Within r2SCAN+rVV10, a vacuum-separated ZrO2 (111) slab containing 5 cation layers and constructed from the monoclinic structure (space group P21/c) (after adsorption of 1 HCl per 49 Å² on each of the two surfaces) (remark: not checked against measurements) is found to have a diagonal component of the surface stress tensor along the 7.33 Å cell edge (tension positive) of 3.96 N/m, a surface stress σs perpendicular to the 7.33 Å cell vector (negative if compressive) of 0.77 N/m and an absolute value of the shear surface stress τxy with x parallel to the 7.33 Å lattice vector of 0.96 N/m.